[TASK] Si vacancy near the interface of a HfO₂/SiO₂ stack on Si(001), 3.0 Å into the Si from interface 1, the upper (001) face of Si against SiO2 (remark: one site in one model; shallow levels aren't counted; a nearby site is lower; a lower state of another sort isn't counted): preferred charge state for a Fermi level at the Si valence-band edge = 0.00 e, most stable charge state for a Fermi level at the Si conduction-band edge = -2 e